With G0W0@r2SCAN (with r2SCAN's spin-orbit coupling added), we obtain for trigonal ordered CdTe0.75S0.25 (space group #156) a computed least direct gap by G0W0 with spin-orbit coupling of 1.07 eV and a computed excess of the least direct gap over the band gap by G0W0 with spin-orbit coupling of 0.00 eV.